Simulation summary

| Formula | System | Theory | Remark | Net s spin on the atom (in its PAW sphere) [electrons] | Net p spin on the atom (in its PAW sphere) [electrons] | Net d spin on the atom (in its PAW sphere) [electrons] |
|---|---|---|---|---|---|---|
| non-crystalline InGaZnO4 formed by cooling at 270 kelvin per picosecond | In atom (neighbours O at 2.00, 2.12, 2.13 and 2.18 Å; H at 1.93 Å; nearest metal Ga at 3.08 Å; 1.93 Å from the defect) at an O vacancy holding one H (charge 0; as H on metal; the missing O was bonded to 2 In and 1 Zn; nearest metals In at 1.8 Å, In at 2.0 Å, In at 2.6 Å, Ga at 3.2 Å and Ga at 3.3 Å) | r²SCAN | a learned potential made the glass; this form is never the stable one in HSE06 | 0.005 | 0.007 | 0.002 |